DFT results

FeIr<sub>2</sub>Zn [#123], aluminum-on-zinc substitution (Al<sub>Zn</sub>), substituted fraction x = 1/8 by PBEsol+DMFT → largest lasting moment of a d shell in the paramagnet 1.488 μB, largest instantaneous moment of a d shell 2.228 μB